First-principles data

formula & symmetry & case & theory & remark & result \\
\hline
Ni$_{2}$ScAl & Fm$\bar{3}$m & single-crystalline, (111) top surface, in-plane current with I ⟂ [10$\bar{1}$], specularity parameter p = 0 at all surfaces & r2SCAN + a Boltzmann size-effect model & not checked against measurements; its bulk resistivity comes from a calculation that missed its lab check & 295 K resistivity of a square nanowire, 5 nm × 5 nm cross-section 35.0 uOhm cm; 295 K resistivity of a square nanowire, 10 nm × 10 nm cross-section 23.8 uOhm cm; 295 K resistivity of a square nanowire, 20 nm × 20 nm cross-section 18.4 uOhm cm \\
D022-TiGa$_{3}$ & - & single-crystalline, (100) top surface, in-plane current with I ⟂ [010], specularity parameter p = 0 at all surfaces & r2SCAN + a Boltzmann size-effect model & not checked against measurements; its bulk resistivity comes from a calculation that missed its lab check & 295 K resistivity of a square nanowire, 5 nm × 5 nm cross-section 37.1 uOhm cm; 295 K resistivity of a square nanowire, 10 nm × 10 nm cross-section 25.2 uOhm cm; 295 K resistivity of a square nanowire, 20 nm × 20 nm cross-section 18.9 uOhm cm \\
B19 WIr & Pmma & (110) top surface, current along [001], single crystal with fully diffuse surfaces & r2SCAN + a Boltzmann size-effect model & not checked against measurements; its bulk resistivity comes from a calculation that missed its lab check & 295 K resistivity of a square nanowire, 5 nm × 5 nm cross-section 30.3 uOhm cm; 295 K resistivity of a square nanowire, 10 nm × 10 nm cross-section 20.6 uOhm cm; 295 K resistivity of a square nanowire, 20 nm × 20 nm cross-section 15.8 uOhm cm \\
Nb$_{2}$AlC MAX phase & - & (11$\bar{2}$0)-oriented single crystal, current direction [1$\bar{1}$00], completely diffuse boundary scattering at the surfaces & r2SCAN + a Boltzmann size-effect model & not checked against measurements; its bulk resistivity comes from a calculation that missed its lab check & 295 K resistivity of a square nanowire, 5 nm × 5 nm cross-section 27.9 uOhm cm; 295 K resistivity of a square nanowire, 10 nm × 10 nm cross-section 19.9 uOhm cm; 295 K resistivity of a square nanowire, 20 nm × 20 nm cross-section 15.7 uOhm cm \\
CuS$_{2}$ & Pnnm & (111)-oriented single crystal, current direction [10$\bar{1}$], completely diffuse boundary scattering at the surfaces & r2SCAN + a Boltzmann size-effect model & not checked against measurements; its bulk resistivity comes from a calculation that missed its lab check & 295 K resistivity of a square nanowire, 5 nm × 5 nm cross-section 36.9 uOhm cm; 295 K resistivity of a square nanowire, 10 nm × 10 nm cross-section 28.1 uOhm cm; 295 K resistivity of a square nanowire, 20 nm × 20 nm cross-section 23.7 uOhm cm \\
L21 Ru$_{2}$NbAl & - & (001)-oriented single crystal, current direction [110], completely diffuse boundary scattering at the surfaces & r2SCAN + a Boltzmann size-effect model & not checked against measurements; its bulk resistivity comes from a calculation that missed its lab check; it has a gap in HSE06, so may be no metal & 295 K resistivity of a square nanowire, 5 nm × 5 nm cross-section 525 uOhm cm; 295 K resistivity of a square nanowire, 10 nm × 10 nm cross-section 290 uOhm cm; 295 K resistivity of a square nanowire, 20 nm × 20 nm cross-section 170 uOhm cm \\
L10 TiAl & - & single-crystalline, (100) top surface, in-plane current with I ⟂ [010], specularity parameter p = 0 at all surfaces & r2SCAN + a Boltzmann size-effect model & not checked against measurements; its bulk resistivity comes from a calculation that missed its lab check & 295 K resistivity of a square nanowire, 5 nm × 5 nm cross-section 43.8 uOhm cm; 295 K resistivity of a square nanowire, 10 nm × 10 nm cross-section 34.0 uOhm cm; 295 K resistivity of a square nanowire, 20 nm × 20 nm cross-section 28.9 uOhm cm \\
cubic Laves phase Al$_{2}$Lu & Fd$\bar{3}$m & grain-boundary-free, perfectly rough surfaces (p = 0), orientationally averaged & r2SCAN + a Boltzmann size-effect model & not checked against measurements; its bulk resistivity comes from a calculation that missed its lab check & 295 K resistivity of a square nanowire, 5 nm × 5 nm cross-section 49.6 uOhm cm; 295 K resistivity of a square nanowire, 10 nm × 10 nm cross-section 34.9 uOhm cm; 295 K resistivity of a square nanowire, 20 nm × 20 nm cross-section 27.4 uOhm cm; 295 K resistivity of a square nanowire, 50 nm × 50 nm cross-section 23.1 uOhm cm \\
Cu$_{3}$Sn & P6$_{3}$/mmc & single-crystalline, (0001) top surface, in-plane current with I ⟂ [11$\bar{2}$0], specularity parameter p = 0 at all surfaces & r2SCAN + a Boltzmann size-effect model & not checked against measurements; its bulk resistivity comes from a calculation that missed its lab check & 295 K resistivity of a square nanowire, 5 nm × 5 nm cross-section 27.1 uOhm cm; 295 K resistivity of a square nanowire, 10 nm × 10 nm cross-section 17.2 uOhm cm; 295 K resistivity of a square nanowire, 20 nm × 20 nm cross-section 12.2 uOhm cm \\
YAu$_{2}$Si$_{2}$ & I4/mmm & (110)-oriented single crystal, current direction [1$\bar{1}$1], completely diffuse boundary scattering at the surfaces & r2SCAN + a Boltzmann size-effect model & not checked against measurements; its bulk resistivity comes from a calculation that missed its lab check & 295 K resistivity of a square nanowire, 5 nm × 5 nm cross-section 47.9 uOhm cm; 295 K resistivity of a square nanowire, 10 nm × 10 nm cross-section 32.9 uOhm cm; 295 K resistivity of a square nanowire, 20 nm × 20 nm cross-section 25.2 uOhm cm \\
SrAg2Ge2 & I4/mmm & (111) top surface, current in that plane and perpendicular to [1-10], single crystal with fully diffuse surfaces & r2SCAN + a Boltzmann size-effect model & not checked against measurements; its bulk resistivity comes from a calculation that missed its lab check & 295 K resistivity of a square nanowire, 5 nm × 5 nm cross-section 32.8 uOhm cm; 295 K resistivity of a square nanowire, 10 nm × 10 nm cross-section 21.1 uOhm cm; 295 K resistivity of a square nanowire, 20 nm × 20 nm cross-section 15.3 uOhm cm \\
Li$_{2}$PtGa & F$\bar{4}$3m & (111)-oriented single crystal, current direction [10$\bar{1}$], completely diffuse boundary scattering at the surfaces & r2SCAN + a Boltzmann size-effect model & not checked against measurements; its bulk resistivity comes from a calculation that missed its lab check & 295 K resistivity of a square nanowire, 5 nm × 5 nm cross-section 24.7 uOhm cm; 295 K resistivity of a square nanowire, 10 nm × 10 nm cross-section 16.6 uOhm cm; 295 K resistivity of a square nanowire, 20 nm × 20 nm cross-section 12.4 uOhm cm \\
Li$_{2}$AuGa & F$\bar{4}$3m & (110)-oriented single crystal, current direction [1$\bar{1}$0], completely diffuse boundary scattering at the surfaces & r2SCAN + a Boltzmann size-effect model & not checked against measurements; its bulk resistivity comes from a calculation that missed its lab check & 295 K resistivity of a square nanowire, 5 nm × 5 nm cross-section 26.3 uOhm cm; 295 K resistivity of a square nanowire, 10 nm × 10 nm cross-section 17.1 uOhm cm; 295 K resistivity of a square nanowire, 20 nm × 20 nm cross-section 12.6 uOhm cm \\
Mg2Ni3P & R-3m & (10-11) top surface, current in that plane and perpendicular to [01-1-1], single crystal with fully diffuse surfaces & r2SCAN + a Boltzmann size-effect model & not checked against measurements; its bulk resistivity comes from a calculation that missed its lab check & 295 K resistivity of a square nanowire, 5 nm × 5 nm cross-section 49.6 uOhm cm; 295 K resistivity of a square nanowire, 10 nm × 10 nm cross-section 35.1 uOhm cm; 295 K resistivity of a square nanowire, 20 nm × 20 nm cross-section 27.9 uOhm cm \\
NiB & Cmcm & (001) top surface, current in that plane and perpendicular to [100], single crystal with fully diffuse surfaces & r2SCAN + a Boltzmann size-effect model & not checked against measurements; its bulk resistivity comes from a calculation that missed its lab check & 295 K resistivity of a square nanowire, 5 nm × 5 nm cross-section 36.9 uOhm cm; 295 K resistivity of a square nanowire, 10 nm × 10 nm cross-section 22.7 uOhm cm; 295 K resistivity of a square nanowire, 20 nm × 20 nm cross-section 15.7 uOhm cm \\
Mg$_{2}$Ni$_{3}$Si & R$\bar{3}$m & (10$\bar{1}$1)-oriented single crystal, current direction [01$\bar{1}$$\bar{1}$], completely diffuse boundary scattering at the surfaces & r2SCAN + a Boltzmann size-effect model & not checked against measurements; its bulk resistivity comes from a calculation that missed its lab check & 295 K resistivity of a square nanowire, 5 nm × 5 nm cross-section 33.5 uOhm cm; 295 K resistivity of a square nanowire, 10 nm × 10 nm cross-section 23.3 uOhm cm; 295 K resistivity of a square nanowire, 20 nm × 20 nm cross-section 18.1 uOhm cm \\
LiPt7 & Fm-3m & (110) top surface, current in that plane and perpendicular to [1-10], single crystal with fully diffuse surfaces & r2SCAN + a Boltzmann size-effect model & not checked against measurements; its bulk resistivity comes from a calculation that missed its lab check & 295 K resistivity of a square nanowire, 5 nm × 5 nm cross-section 24.8 uOhm cm; 295 K resistivity of a square nanowire, 10 nm × 10 nm cross-section 17.9 uOhm cm; 295 K resistivity of a square nanowire, 20 nm × 20 nm cross-section 14.4 uOhm cm \\
B2 AuZn & - & (110)-oriented single crystal, current direction [001], completely diffuse boundary scattering at the surfaces & r2SCAN + a Boltzmann size-effect model & not checked against measurements; its bulk resistivity comes from a calculation that missed its lab check; the phonons aren't converged; the lattice has imaginary phonons at 295 K in one or more functionals & 295 K resistivity of a square nanowire, 5 nm × 5 nm cross-section 27.9 uOhm cm; 295 K resistivity of a square nanowire, 10 nm × 10 nm cross-section 19.4 uOhm cm; 295 K resistivity of a square nanowire, 20 nm × 20 nm cross-section 14.9 uOhm cm \\
TiB & Pnma & grain-boundary-free, perfectly rough surfaces (p = 0), orientationally averaged & RPBE + a Boltzmann size-effect model & not checked against measurements; its bulk resistivity comes from a calculation that missed its lab check & 295 K resistivity of a square nanowire, 5 nm × 5 nm cross-section 47.4 uOhm cm; 295 K resistivity of a square nanowire, 10 nm × 10 nm cross-section 33.3 uOhm cm; 295 K resistivity of a square nanowire, 20 nm × 20 nm cross-section 26.4 uOhm cm; 295 K resistivity of a square nanowire, 50 nm × 50 nm cross-section 22.5 uOhm cm \\
β′-AgZn & Pm$\bar{3}$m & single-crystalline, (110) top surface, in-plane current with I ⟂ [001], specularity parameter p = 0 at all surfaces & r2SCAN + a Boltzmann size-effect model & not checked against measurements; its bulk resistivity comes from a calculation that missed its lab check & 295 K resistivity of a square nanowire, 5 nm × 5 nm cross-section 24.0 uOhm cm; 295 K resistivity of a square nanowire, 10 nm × 10 nm cross-section 14.3 uOhm cm; 295 K resistivity of a square nanowire, 20 nm × 20 nm cross-section 9.54 uOhm cm \\
fluorite-type PtGa$_{2}$ & - & grain-boundary-free, perfectly rough surfaces (p = 0), orientationally averaged & PBEsol + a Boltzmann size-effect model & not checked against measurements; its bulk resistivity comes from a calculation that missed its lab check & 295 K resistivity of a square nanowire, 5 nm × 5 nm cross-section 26.5 uOhm cm; 295 K resistivity of a square nanowire, 10 nm × 10 nm cross-section 18.5 uOhm cm; 295 K resistivity of a square nanowire, 20 nm × 20 nm cross-section 14.6 uOhm cm; 295 K resistivity of a square nanowire, 50 nm × 50 nm cross-section 12.3 uOhm cm \\
V3B4 & Immm & (110) top surface, current along [1-10], single crystal with fully diffuse surfaces & r2SCAN + a Boltzmann size-effect model & not checked against measurements; its bulk resistivity comes from a calculation that missed its lab check & 295 K resistivity of a square nanowire, 5 nm × 5 nm cross-section 24.7 uOhm cm; 295 K resistivity of a square nanowire, 10 nm × 10 nm cross-section 17.2 uOhm cm; 295 K resistivity of a square nanowire, 20 nm × 20 nm cross-section 13.4 uOhm cm \\
Au$_{2}$InGa$_{2}$ & P6$_{3}$/mmc & grain-boundary-free, perfectly rough surfaces (p = 0), orientationally averaged & PBEsol + a Boltzmann size-effect model & not checked against measurements; its bulk resistivity comes from a calculation that missed its lab check & 295 K resistivity of a square nanowire, 5 nm × 5 nm cross-section 40.6 uOhm cm; 295 K resistivity of a square nanowire, 10 nm × 10 nm cross-section 27.2 uOhm cm; 295 K resistivity of a square nanowire, 20 nm × 20 nm cross-section 20.4 uOhm cm; 295 K resistivity of a square nanowire, 50 nm × 50 nm cross-section 16.4 uOhm cm \\
ZrAu$_{3}$ & Pmmn & (111) surface on top, [10$\bar{1}$] current flow, single-crystal, purely diffuse surfaces, a the shorter of the a and b axes & r2SCAN + a Boltzmann size-effect model & not checked against measurements; its bulk resistivity comes from a calculation that missed its lab check & 295 K resistivity of a square nanowire, 5 nm × 5 nm cross-section 83.4 uOhm cm; 295 K resistivity of a square nanowire, 10 nm × 10 nm cross-section 59.1 uOhm cm; 295 K resistivity of a square nanowire, 20 nm × 20 nm cross-section 47.5 uOhm cm \\